Calculated properties

monoclinic Al6As3SbP2(010) surface [Cm, No. 8], film thickness 6.0 Å | GGA-PBE (remark: doubtful: it includes the strain energy of another functional's geometry) | surface energy per unit area: 0.9 J/m2